Simulation summary

| compound | space group | system | method | result |
|---|---|---|---|---|
| Ba3SrSi8 | P-3m1 | - | LDA | volume per atom 23.8 Å^3/atom |
| monoclinic V3Cr3W2 | C2 | - | SevenNet-l3i5 (machine-learned potential) | volume per atom 13.3 Å^3/atom |
| PdNiCu2 | R-3m | (10-10) surface, 6.7 Å film | r²SCAN | magnetic moment per atom 0.16 Bohr magnetons per atom |
| monoclinic Bi6SeS5Te3 | Cm | - | HSE06+D3 | volume per atom 29.1 Å^3/atom |